Crystal, Space group, Case, Functional, N(E) within ~0.4 eV of EF [states/eV per atom]
Zr3STe5, P3m1, -, PBE+D3(BJ), 0.323
Zr8N5, P-4m2, -, WC, 0.493
WMoSi4, Cmmm, "neutral Si-on-Mo antisite, 48-atom cell", PBEsol, 0.249
HfTaS2Se2, Pm, "neutral sulfur vacancy defect (next to 2 Hf and 1 Ta), 24-atom supercell", PBE, 0.396